Computed values

r2SCAN run on Tm6ReO12 in R-3, (0001) surface, ending in 3 O over 3 O and 3 Tm, from the bulk band edges (remark: 4f levels left out) finished: ionization potential = 4.30 eV
r²SCAN+rVV10 run on (010) CsP7 surface in Pbcm, P termination above 2 P, from the bulk band edges finished: ionization potential = 4.82 eV
HSE06 run on Ag3(NO3)2(N3) in Cmc2_1, (100) face, O termination above NO, from the bulk band edges finished: ionization potential = 8.10 eV
HSE06 run on (10-1) iron(III) selenate surface in P2_1/c, 3 O termination above O, Se and O, from the bulk band edges finished: ionization potential = 11.08 eV
HSE06 run on (110) Li2MgBr4 surface in Cmmm, half a layer of Li termination above 2 Br, from the bulk band edges finished: ionization potential = 6.89 eV
r²SCAN+rVV10 run on (102) KSn2Cl5 surface in I4/mcm, Sn termination above Cl, from the bulk band edges finished: ionization potential = 6.26 eV
r²SCAN+rVV10 run on (100) Au3F8 surface in P2_1/c, F termination above F, F and Au, from the bulk band edges finished: ionization potential = 8.26 eV
r2SCAN run on (010) strontium gallate surface in P2_1/c, O termination above 2 O, from the bulk band edges finished: ionization potential = 7.05 eV
r2SCAN run on La3WO6(BO3) in P6_3, (11-20) face, La termination above La and 2 O, from the bulk band edges finished: ionization potential = 5.24 eV
HSE06 run on CdZnSe2 in P-4m2, (112) surface, ending in Se over CdZn, from the bulk band edges finished: ionization potential = 6.19 eV
HSE06 run on (102) lanthanum copper oxyselenide surface in P4/nmm, CuO termination above Se, from the bulk band edges finished: ionization potential = 4.44 eV
r2SCAN run on (110) LaCu7O12 surface in Im-3, 2 O termination above O, from the bulk band edges finished: ionization potential = 6.43 eV
HSE06 run on (001) SrCu2O3 surface in Cmmm, half a layer of Sr termination above Cu2O3, from the bulk band edges finished: ionization potential = 2.68 eV
r²SCAN+U run on (001) ZnMnSiO4 surface in Cmcm, half a layer of Mn termination above O, from the bulk band edges finished: ionization potential = 5.54 eV
r²SCAN+U run on LaCrTeO6 in P-31c, (10-12) surface, ending in 2 O over 2 O and CrTe, from the bulk band edges finished: ionization potential = 6.38 eV
r2SCAN run on K2LiAlP2 in Ibam, (101) surface, ending in KP over LiAl, from the bulk band edges finished: ionization potential = 3.56 eV
r2SCAN run on (100) strontium magnesium fluoride surface in Cmcm, SrMgF4 termination above SrMgF4, from the bulk band edges finished: ionization potential = 7.55 eV
HSE06 run on (001) ordered Mg0.6Hg0.4Se surface in I-4m2, half a layer of Hg termination above Se and Hg, from the bulk band edges finished: ionization potential = 5.84 eV
HSE06 run on (001) Ba2CoO4 surface in Pnma, Ba termination above 2 O, from the bulk band edges finished: ionization potential = 4.89 eV
HSE06 run on (112) tetragonal double perovskite strontium zinc tungstate surface, 2 O termination above O, from the bulk band edges finished: ionization potential = 7.42 eV
r²SCAN+rVV10 run on (100) ordered Sn0.25Ge0.75Te surface in Pmn2_1, Ge2Te2 termination above SnGeTe2, from the bulk band edges finished: ionization potential = 4.49 eV
HSE06 run on (10-11) BaSrSeS surface in R3m, half a layer of Ba termination above S, from the bulk band edges finished: ionization potential = 4.02 eV
r²SCAN+rVV10 run on (110) Cd2SnSiAs4 surface in I-4, As termination above CdSn, from the bulk band edges finished: ionization potential = 5.12 eV
HSE06 run on zircon-type LuVO4 in I41/amd, (100) surface, ending in O over LuVO2, from the bulk band edges finished: ionization potential = 8.82 eV